Carbon vacancies in 4H-carborundum (space group P63mc, hexagonal) (4H, hexagonal carbon site, +2 charge state, defect density 1e20 cm⁻³, electron-phonon scattering neglected, isotropic average) was studied in r²SCAN + T-matrix and Boltzmann transport (remark: this method missed its lab check on dopants that give free carriers; the defect's scattering is probably a little low; a lower structure may have been missed; this charge state may not be the stable one), where its lattice thermal conductivity at 300 K (free paths limited by boundaries to 20 nm) equals 24.3 W/(m K), its lattice thermal conductivity at 300 K (free paths limited by boundaries to 100 nm) equals 49.0 W/(m K) and its lattice thermal conductivity at 300 K (free paths limited by boundaries to 1000 nm) equals 85.8 W/(m K).